DFT results

DFT (PBEsol) gives GeC (Imm2) a lowest ω_opt(Γ) (< 0 if imaginary) of 163.0 1/cm.
Stillinger-Weber (force field) gives Hg₃ZnTe₄ (R3m) a lowest ω_opt(Γ) (< 0 if imaginary) of 25.82 1/cm.